Simulation summary

Calculations on orthorhombic GdSeCl (No. 59) with HSE06 yield a calculated min. direct gap of 3.35 eV.

With r2SCAN shifted to the HSE06 gap, we obtain for tetragonal Na₅CoO₂Te (No. 123) a refractive index for 589 nm light polarised normal to the c axis of 2.06 and a refractive index along the c axis at 589 nm of 1.92.

Calculations on orthorhombic Y₆Zn₅Si (No. 65) with r2SCAN yield an interband contribution to ε_2 at 3 eV of 13 and an interband contribution to ε_2 at 5 eV of 5.0.

Calculations on Tl-1212 TlSr₂CaCu₂O₇ with r2SCAN yield a B_0 of 128 GPa.

Calculations on tetragonal Sc₄Pt₅In (No. 123) with r2SCAN yield a Re ε_r at 633 nm wavelength of -6.7 and an ε_2 at 633 nm of 10.

With r2SCAN+rVV10 shifted to the HSE06 gap, we obtain for Cs2SiBrCl5 (I4mm) a n(0) of 1.75, a clamped-ion dielectric permittivity ε(∞) of 3.06, a n(589 nm) of 1.77, a long-wavelength birefringence of 0.018, a Δn(589 nm) of 0.021 and a reciprocal dispersive power of 43.

With r2SCAN, we obtain for orthorhombic Y₂PdPtGa₄ (No. 38) an absorption cross section per unit volume of a small sphere in water from 400 to 700 nm of 16 μm²/μm³ and an absorption cross section per unit volume of a small sphere in water from 700 to 1350 nm of 5.8 μm²/μm³.

Calculations on monoclinic AuVTe₄ (No. 10) with r2SCAN+rVV10 yield a mean Bader basin volume V_Bader of Au of 23.7 Å³, a mean Bader basin volume V_Bader of V of 12.3 Å³ and a mean Bader basin volume V_Bader of Te of 32.7 Å³.

Calculations on hexagonal CaAlAsO (No. 186) with r2SCAN shifted to the HSE06 gap yield a direct absorption edge (α = 1 μm⁻¹) of 3.76 eV, a calculated optical absorption onset relative to E_g of 0.91 eV, a direct absorption edge (α = 10 μm⁻¹) of 4.06 eV, a direct optical absorption coefficient α at λ = 589 nm of 0.00 per μm and a η_max of an ideal 0.5 μm thick solar cell (direct transitions only) of 0.8 %.

Calculations on La6PdCl11 (C2/m) with r2SCAN+rVV10 yield an E_VBM − E_VBM(opposite spin) of 0.48 eV and a conduction band edge splitting ΔE_c between spin channels of 0.14 eV.

Calculations on orthorhombic Sr₅LaIn₆ (No. 65) with r2SCAN yield a mean atoms-in-molecules (AIM) charge on Sr of 1.28 e, a mean atoms-in-molecules (AIM) charge on La of 1.24 e and a mean atoms-in-molecules (AIM) charge on In of -1.27 e.

Calculations on tetragonal Pt₅PbSi (No. 123) with r2SCAN yield a reflectance at 450 nm of 63 %, a reflectance at 550 nm of 62 %, a reflectance at 633 nm of 63 % and a reflectance at 650 nm of 64 %.

Calculations on hexagonal Zr₆AlSn₂ (No. 189) with r2SCAN yield a ħω_p (intraband, unscreened) of 2.64 eV, a minimum unscreened plasma energy over polarizations of 1.77 eV, an energy of the lowest-lying plasmon of 15.88 eV, a negative of the ratio of the real to the imaginary part of the permittivity at 633 nm of 0.26, an α_s (opaque sample) of 47 % and a visible light transmittance of a 10 nm film of 33 %.

Calculations on tetragonal Rh₂PtAl₃ (No. 123) with r2SCAN (remark: elastically unstable) yield an elastic modulus c11 of 202 GPa, an elastic modulus c12 of 274 GPa, an elastic modulus c13 of 155 GPa, an elastic modulus c33 of 338 GPa, an elastic modulus c44 of 109 GPa and an elastic modulus c66 of 114 GPa.

Calculations on trigonal BaCeUS₆ (No. 163) with r2SCAN+rVV10 yield a V_zz(Ba) of 2.17 ×10²¹ V/m², a η of the EFG at Ba of 0.00, a magnitude of the Ba quadrupole coupling constant of 12.4 MHz, a highest NQR transition frequency for Ba of 6.18 MHz, a V_zz(Ce) of 3.47 ×10²¹ V/m² and a η of the EFG at Ce of 0.00.

Calculations on monoclinic Rb₃AcU₂Te₆ (No. 12) with r2SCAN+rVV10 yield an E_form of -1.41 eV per atom.